Simulation summary

Compound & Symmetry & Functional & Result \\
\hline
Co(NH3)2Cl2 & C2/m & r²SCAN+U+rVV10 shifted to the HSE06 gap & index of refraction for c-polarized light (589 nm) 1.69; index of refraction for 589 nm light polarized perpendicular to the bc-plane 1.75; refractive index n along [010] at λ = 589 nm 1.76 \\
CaNi(CO3)2 & R-3 & r²SCAN+U shifted to the HSE06 gap & n⊥c (λ = 589 nm) 1.80; index of refraction for c-polarized light (589 nm) 1.59 \\